{"compound": "Cs₂Tl₂I₃Cl₃", "space_group": "R3m, #160", "system": "+1% biaxial strain in (0001), no Poisson relaxation", "method": "SevenNet-l3i5 (machine-learned potential)", "ΔE vs. the undeformed cell [meV/atom]": 0.770, "mean in-plane normal stress in the tension-positive convention [GPa]": 0.282}
{"compound": "In₅Ga₂P₄As₃", "space_group": "R3m, #160", "system": "ε_biax = +1% in the (11-20) plane", "method": "PET-OMat-S (machine-learned potential)", "volume [Å³/atom]": 26.6}